First-principles data

Formula	Symmetry	Method	Transverse speed of sound in a polycrystal [km/s]	Elastic Debye temperature [K]
CdMg3S2Se2Te4Zn4	P1	MACE-MPA-0+D3(BJ) (machine-learned potential)	1.979	221.5
Ta4Co5IrAl6	Fmm2	PET-OMat-S (machine-learned potential)	2.364	327.1
Co2NiPt2	Amm2	PET-OMat-S (machine-learned potential)	2.494	352.5
CoCuSn3	P63mc	MACE-MPA-0 (machine-learned potential)	1.989	245.1
RhAgAuZn3	I4/mmm	r2SCAN	1.923	262.6
Cd6HgMgS4Se4	Pm	PET-MAD-S 1.6 (machine-learned potential)	1.699	190.5
Cl6H3KNa2	C2/m	PET-OMAD-S (machine-learned potential)	1.473	168.9
Nb2Ta9V3	P1	PET-OMat-S (machine-learned potential)	1.440	188.2
Ca2ZrSnS6	P21/c	PBEsol	2.966	353.6
Co8Rh	I4/mmm	PBEsol	3.445	516.9
BrCl2F4IK4	Amm2	PET-MAD-S 1.6 (machine-learned potential)	1.609	186.7
Hf6CrSnPb	P-6	PET-OMat-S (machine-learned potential)	1.883	225.5
NiPtAl	Pnma	PET-OMat-S (machine-learned potential)	2.330	329.0
Ca6Sb5P	P31m	PET-OMat-S (machine-learned potential)	2.148	225.7
Lu2Sc4Al2N	I4/mmm	PET-OMAD-S (machine-learned potential)	2.908	354.9
Au6CsFrSe4	C2/m	PET-MAD-S 1.6 (machine-learned potential)	0.848	89.59